Computed values

[HSE06] ScZrBi, (001) film, about 8 Å thick (on the ordered crystal's own axes), with Lu for the outermost Sc: work function = 2.50 eV
[rev-vdW-DF2] TaPtSe2Te2 in Pm, two-dimensional (2D) nanosheet, number of layers: 2 (remark: doubtful): work function = 4.64 eV